DFT results

[HSEsol] rutile germanium dioxide (space group P42/mnm), vacancy–F defect pair (V_Ge–F_O), lowest-energy configuration for each charge state (remark: not checked against measurements): transition level above valence band (-2/-3) = 1.71 eV, pressure coefficient of the transition level's height above the valence band (-2/-3) = 9 meV/GPa, pressure coefficient of the transition level's depth below the conduction band (-2/-3) = 43 meV/GPa
[RPBE//r²SCAN+rVV10] bare Ta(110), reaction aniline → NHPh* + H* (by N-H scission), 1.23 nm² cell (remark: r2SCAN+rVV10 missed its lab check on barriers): activation barrier (from the adsorbed state) = 0.80 eV, transition-state energy (relative to the separated reactants) = -0.53 eV
[PBE0-D3(BJ)//ωB97X-D3(BJ)] gas-phase oxidative addition Ir(MeCp) + CH3OH → IrH(CH3O)(MeCp) (remark: the same calculation in ωB97M-V missed its lab check on activation energies; strong spin-orbit coupling is left out): activation enthalpy at 298 K (from separated reactants, triplet path) = -49.5 kJ/mol
[ωB97M-V/SMD//B3LYP-D4] oxidation of the Si–Si bond in the silicon cluster model Si(OH)3-SiH3 by HO2⁻ in aqueous solution, stepwise oxidation mechanism, 6 additional explicit waters, etchant concentration 1 mol/L (remark: this method missed its lab check): gas-phase electronic part of the Gibbs energy barrier at 25 °C = 55.9 kJ/mol, continuum solvation part of the Gibbs energy barrier at 25 °C = -9.0 kJ/mol, zero-point part of the Gibbs energy barrier at 25 °C = -5.9 kJ/mol, thermal enthalpy part of the Gibbs energy barrier at 25 °C = 2.1 kJ/mol, entropic (-TΔS) part of the Gibbs energy barrier at 25 °C = -3.4 kJ/mol
[r²SCAN] InGaZnO4 (amorphous), O atom (neighbours Ga at 1.90 Å (which has 5 O), Zn at 2.03 Å (5 O), In at 2.08 Å (4 O); 2.6 Å from the defect) at an O vacancy holding one H (charge +1; as H on metal; the missing O was bonded to 2 In, 1 Ga and 1 Zn; nearest metals In at 2.0 Å, Zn at 2.1 Å, Ga at 2.2 Å, In at 2.8 Å and Zn at 3.2 Å) (remark: such values missed their lab check; a learned potential made the glass): quadrupole coupling C_Q of ¹⁷O = 4.61 MHz, field-gradient asymmetry η = 0.61
[ωB97M-V//ωB97X-D3(BJ)] gas-phase dissociative electron attachment e⁻ + InH(OMe)2 → In(OMe)2⁻ + H (remark: not checked against measurements): thermochemical threshold energy at 0 K = 0.34 eV
[r²SCAN (VASP)] silicon carbide (space group P63mc), Sc on Si's site at the double Shockley stacking fault (6,2) on (0001), 4H, Zhdanov sequence towards the Si face, q = -1 (remark: not checked against measurements; uncertain by about 0.01 eV from the potential step across the fault): segregation energy (on the site nearest the fault plane, negative if bound, from the bulk's cubic site, from the side of the polar fault on which the guest's energy is lower) = 0.421 eV, segregation energy (on the lowest site near the fault, negative if bound, from the bulk's cubic site, from the side of the polar fault on which the guest's energy is lower) = 0.268 eV
[rev-vdW-DF2] BH-covered Ni(111), A = 0.85 nm² (remark: not checked against measurements; lies above a mixture of thinner and denser layers in rev-vdW-DF2): mean formation energy per adsorbate (16.5 per nm², against BH3(g) and H2(g)) = -1.40 eV
[r²SCAN] cubic yttrium oxide (space group Ia-3), N–F defect pair (N_O–F_O), charge 0, C1 symmetry, atom: the defect's N, with 4 Y as neighbours: on-site force constant (stiffest axis, with all other atoms held) = 18.3 eV/Å², on-site force constant (middle axis, with all other atoms held) = 11.7 eV/Å², on-site force constant (softest axis, with all other atoms held) = 11.2 eV/Å²
[r²SCAN on HSE06 geometries] beta-silicon nitride, O–Mg defect pair (O_N–Mg_Si), charge +1, spin 1, on the N site with 3 Si at a mean 1.74 Å, about C1 symmetry, nucleus: Mg with 3 N at 1.90 to 2.01 Å and 1 O at 1.94 Å, part of the defect, 1.97 Å from the atom with the most spin: quadrupole coupling eQVzz/h of ²⁵Mg = -9.62 MHz, net spin on the atom (in its Voronoi cell) = -0.003 electrons
[r²SCAN] bixbyite In2O3 (space group Ia-3), B on In's site, on the 24d site with 6 O neighbours at a mean 2.19 Å: distance from the B atom to its nearest neighbour, O (charge +1) = 1.41 Å, displacement of the B atom from the lattice site (charge +1) = 1.00 Å, distance from the B atom to its nearest neighbour, O (charge 0) = 1.41 Å, displacement of the B atom from the lattice site (charge 0) = 1.04 Å
[DD-RSH-CAM] low quartz (silica), N interstitial (N_i) (remark: a lower state may be missing; the carriers may be the host's own; a charge may not be stable; the host's gap may be too wide; this method missed its lab check): transition level above valence band (+3/+2) = 1.95 eV, transition level below conduction band (+3/+2) = 8.97 eV
[r²SCAN ΔSCF] rutile tin dioxide, Sb on the Sn site (Sb_Sn), charge +1, atom: O with 1 Sb at 2.00 Å and 2 Sn at 2.11 Å, 2.0 Å from the defect (remark: such values missed their lab check): core-level O 1s binding-energy shift (relative to the perfect crystal) = 0.76 eV, initial-state part of the O 1s shift (relative to the perfect crystal) = 0.82 eV, final-state (screening) part of the O 1s shift (relative to the perfect crystal) = -0.06 eV
[r²SCAN] amorphous In-Ga-Zn oxide (In:Ga:Zn = 1:3:2), Ga atom (neighbours O at 1.83, 1.85 and 1.91 Å; H at 1.62 Å; nearest metal Ga at 2.86 Å; 1.62 Å from the defect) at an O vacancy holding one H (charge 0; as H on metal; the missing O was bonded to 1 In and 3 Ga; nearest metals Ga at 1.7 Å, In at 2.2 Å, Ga at 2.3 Å, Ga at 2.4 Å and Ga at 3.0 Å) (remark: a learned potential made the glass; this form is never the stable one in HSE06): net s spin on the atom (in its PAW sphere) = 0.011 electrons, net p spin on the atom (in its PAW sphere) = 0.024 electrons, net d spin on the atom (in its PAW sphere) = 0.004 electrons
[r²SCAN] gallium arsenide (space group F-43m), ordered alloy with Al on 1 of 4 Ga sites, Ga3AlAs4 (P-43m), uncharged cell: mean lattice constant a (of the host's cell) = 5.672 Å, volume change per Al atom (from the pure host) = 0.2 Å³
[harmonic transition-state theory on RPBE//rev-vdW-DF2] elementary step H2* → 2H* on Ru(0001) in the presence of 1.9 acac* per nm², 1.59 nm² cell, acac: acetylacetonate (remark: an adsorbed state may be short-lived): log10 of the forward rate constant in s⁻¹ (200 °C) = 12.8, log10 of the forward rate constant in s⁻¹ (300 °C) = 12.9, log10 of the forward rate constant in s⁻¹ (400 °C) = 13.0
[ωB97X-D3(BJ)] gas-phase formation of TaHF4 and Al(CH3)2F from TaF5 and AlH(CH3)2 via ligand exchange: Ta-F distance (reacting bond in the first reactant) = 1.85 Å, Ta-F Mayer bond order (reacting bond in the first reactant) = 1.07, Hirshfeld charge on the Ta in the first reactant = 1.04 e, Al-H distance (reacting bond in the second reactant) = 1.59 Å, Al-H Mayer bond order (reacting bond in the second reactant) = 0.94, Hirshfeld charge on the Al in the second reactant = 0.55 e
[ωB97M-V//ωB97X-D3(BJ)] the gas-phase dissociation Ga(NCO)2 → Ga(NCO) + NCO (remark: not checked against measurements): bond dissociation energy at 0 K = 1.94 eV
[transition-state theory on PBEsol] Mo monomer on Al(100) (remark: the same calculation in r2SCAN+rVV10 missed its lab check on barriers; the adatom is metastable, as it's lower once it enters or rearranges the surface; functionals disagree on its spin; the prefactor is assumed, and may be tenfold off): rate per path of exchange with a surface atom (25 °C) = 1.4e+11 s⁻¹, rate per path of exchange with a surface atom (100 °C) = 3.8e+11 s⁻¹
[transition-state theory on rev-vdW-DF2//r²SCAN+rVV10] amorphous Al2O3 with 7.2 OH/nm², reaction Mo(CO)6 → Mo(CO)5* + CO at a full inhibitor layer of butylamine (bound by BuNH2 + OH* → C4H10N* + H2O; 3.6 per nm²), surface cell area 1.11 nm², p = 10 Pa (remark: not checked against measurements; an unconfirmed saddle; one patch of a glass that a learned potential made; the slab has a lower form; with estimated vibrations): Arrhenius activation energy of the reaction from the adsorbed state (250 °C) = 1.31 eV, log10 of the rate constant of the reaction from the adsorbed state in s⁻¹ (250 °C) = -1.3, log10 of the reverse rate constant in s⁻¹ (250 °C) = 11.7, log10 of the reaction probability per collision (250 °C) = -15.9
[r²SCAN] Σ19 (32-50) twin boundary in WC-type MoP (remark: not checked against measurements): work of separation to the crystal's plain, relaxed faces = 3.82 J/m², work of cleaving the perfect crystal on the boundary's planes = 5.07 J/m²
[optB88-vdW//r²SCAN+rVV10] Mo (110), bare, reaction Ru(EtCp)2 → Ru(EtCp)* + EtCp* (Ru(EtCp)2 = bis(ethylcyclopentadienyl)ruthenium) at a full inhibitor layer of bis(dimethylamino)dimethylsilane (bound by SiMe2(NMe2)2 → SiC6H17N2* + ½ H2; 2.0 per nm²), supercell area of 1.54 nm² (remark: not checked against measurements; the inhibitors move aside, over an unknown barrier): reaction energy (from the separated reactants to the adsorbed products) = -0.43 eV
[r²SCAN+rVV10] wurtzite-type GaN with scandium substituted on 33.3% of the cation sites, no applied stress, one SQS realization with cell contents Ga32Sc16N48, uniformly poled (one domain): clamped-ion piezoelectric constant e33 = -0.88 C/m², internal-strain part of the piezoelectric constant e33 = 2.63 C/m², clamped-ion elastic constant C33 = 359 GPa
[B3LYP-D4/C-PCM] fifth intermediate in the aqueous cleavage of the Ge-O bond of Ge(OH)F2-OGe(OH)3 (a cluster model of GeO2) by OH⁻, 3 further explicit waters, etchant at 1 mol/L, associative path; at this point: adduct: Ge-O distance (bond to the leaving group) = 2.193 Å